At the r2SCAN meta-GGA level, CuAgCaF6 (P-31c, No. 163) shows a bulk modulus of 57 GPa. According to r2SCAN meta-GGA, GaMg2SrGe (I4mm, No. 107) has a bulk modulus of 49 GPa. At the r2SCAN meta-GGA level, LaMg5Ni2 (Immm) shows a bulk modulus of 54 GPa. At the r2SCAN+U level, Mg4Mo3O12 (Pnma) shows a bulk modulus of 99 GPa. According to r2SCAN meta-GGA, Y12Ni5Al (Immm) has a bulk modulus of 58 GPa. At the r2SCAN+rVV10 level, SnIn2Se4 (C2/m, No. 12) shows a bulk modulus of 47 GPa. At the r2SCAN+rVV10 level, CH3N4NaO2 (P2_1/c, No. 14) shows a bulk modulus of 31 GPa. At the r2SCAN meta-GGA level, Y6N5 (C2/m, No. 12) shows a bulk modulus of 138 GPa. According to r2SCAN meta-GGA, Ti4Mn2In5 (P2/m) has a bulk modulus of 83 GPa. At the r2SCAN+rVV10 level, C7H5NO5 (P-1, No. 2) shows a bulk modulus of 19 GPa. At the r2SCAN meta-GGA level, VCu2RbS4 (Ama2, No. 40) shows a bulk modulus of 25 GPa. According to r2SCAN+rVV10, SnBa2GeN (P2_1/m, No. 11) has a bulk modulus of 43 GPa. At the r2SCAN+rVV10 level, BiLa4PTe2 (P2/m, No. 10) shows a bulk modulus of 61 GPa. According to r2SCAN meta-GGA, In6Au4Ba (P-6m2, No. 187) has a bulk modulus of 69 GPa. At the r2SCAN+rVV10 level, BiYCaSe4 (P2/m, No. 10) shows a bulk modulus of 45 GPa. At the r2SCAN meta-GGA level, MoHf2Mg (P4/mmm, No. 123) shows a bulk modulus of 93 GPa. According to r2SCAN meta-GGA, In3Cu2La (P6/mmm, No. 191) has a bulk modulus of 78 GPa. At the r2SCAN meta-GGA level, Zn23Er6Ge (Fm-3m, No. 225) shows a bulk modulus of 88 GPa. According to r2SCAN meta-GGA, CaRhAs (I4/mmm) has a bulk modulus of 81 GPa. At the r2SCAN+rVV10 level, GdCsTe4 (P4/nbm, No. 125) shows a bulk modulus of 30 GPa. At the r2SCAN meta-GGA level, PtRu2Hf3 (P4/mmm, No. 123) shows a bulk modulus of 201 GPa. According to r2SCAN meta-GGA, Zr3SiC2 (P6_3/mmc, No. 194) has a bulk modulus of 175 GPa. At the r2SCAN meta-GGA level, Li2BaMg2Ge2 (R-3m) shows a bulk modulus of 40 GPa. According to r2SCAN meta-GGA, MgY3N (R-3c, No. 167) has a bulk modulus of 72 GPa.